Computed values

(010) C54-TiSi2 surface, slab thickness = 10.3 Å by revPBE → theoretical electronic band gap 0.00 eV; vs expt.: bulk TiSi2 (face-centred orthorhombic, Fddd): band gap = 0 eV (a metal, no gap)